At the HSE06 + SOC level, GaAs0.8125P0.1875/In0.375Al0.0625Ga0.5625P on GaAs(001) shows a conduction band offset (second layer relative to the first layer) of 0.194 eV, a valence band offset (first layer relative to the second layer) of 0.396 eV, a computed band gap E$_g$ of the first layer of 1.459 eV and a computed band gap E$_g$ of the second layer of 2.049 eV. According to DFT (r2SCAN), Ta3Os on amorphous Al2O3 (remark: a learned potential made the glass; this method failed a lab check: effective work function on HfO₂) has an effective gate work function φ$_m$,eff of 3.928 eV. According to r²SCAN+rVV10, ZrSi(001) (Cmcm) on top of BaGeF$_6$(01-12) (R-3m) has a shortest interfacial contact distance of 2.22 Å and an interfacial dipole shift of 0.29 eV. According to r²SCAN+rVV10, LaOBr(001) (P4/nmm) on top of TiAl(110) (P4/mmm) (remark: an idealized interface; this method failed its lab check) has a clamped-ion inverse interface capacitance of -0.8 m²/F and an interface contribution to EOT (frozen ions) of -0.3 Å. According to HSE06 + SOC, the Zn$_{0.8125}$Mg$_{0.1875}$Se$_{0.4375}$Te$_{0.5625}$/Al$_{0.6875}$Ga$_{0.3125}$As$_{0.375}$Sb$_{0.625}$ heterojunction grown on InP(110) has a valence band offset (first layer relative to the second layer) of -0.810 eV, a computed band gap E$_g$ of the first layer of 1.972 eV and a computed band gap E$_g$ of the second layer of 1.288 eV. At the DFT (r2SCAN) level, the SiGe(110)–Sr$_5$Si$_3$ interface shows an interfacial energy σ of 0.43 J/m². According to r²SCAN+rVV10 with HSE06 band edges, Sm(0001) (P6$_3$/mmc) on top of Ca$_2$ZnN$_2$(110) (I4/mmm) (remark: this method failed a lab check: a barrier's change between two metals on one substrate; 4f levels left out) has a barrier height Φ$_{Bn}$ of 0.20 eV and a barrier height Φ$_{Bp}$ of 1.40 eV. At the r²SCAN+rVV10 level, BaPd(010) (Cmcm) on top of BaSnO$_3$(100) (Pm-3m) shows a shortest interfacial contact distance of 2.65 Å and an interfacial dipole shift of -1.53 eV. According to r²SCAN+rVV10, R3m KBrO3(11-20) on P-3m1 CaCd2P2(0001) has a W$_{sep}$ of 0.39 J/m², a shortest interfacial contact distance of 2.38 Å and an interfacial dipole shift of -0.69 eV. At the HSE06 + SOC level, the In$_x$Ga$_{1-x}$Sb (x = 0.0625)/Al$_x$Ga$_{1-x}$Sb (x = 0.4375) heterojunction grown on GaSb(001) shows a conduction band offset (second layer relative to the first layer) of 0.404 eV, a valence band offset (first layer relative to the second layer) of 0.216 eV, a computed band gap E$_g$ of the first layer of 0.499 eV and a computed band gap E$_g$ of the second layer of 1.120 eV. At the r²SCAN with HSE06 band edges level, the a-ZrO$_2$/Sb$_3$Ag interface (remark: a learned potential made the glass; doubtful) shows a barrier height Φ$_{Bp}$ of 3.219 eV. At the a dielectric-dependent hybrid + SOC level, the KTaO$_3$/Sr$_x$Pb$_{1-x}$HfO$_3$ (x = 0.5) heterojunction grown on KTaO$_3$(001) (remark: this method failed a lab check: barrier for electrons) shows a conduction band offset (second layer relative to the first layer) of 1.081 eV.